SrCa2 in P4/nmm
functional: r²SCAN
interband ε2 (0.5 eV): 52
interband ε2 (0.75 eV): 28
interband ε2 (1 eV): 20
interband ε2 (1.25 eV): 12
interband ε2 (1.5 eV): 8.3
interband ε2 (2 eV): 4.5

zirconium copper arsenide (Zr4Cu3As8) in P-4m2, tetragonal
functional: r²SCAN
interband ε2 (3 eV): 17
interband ε2 (5 eV): 10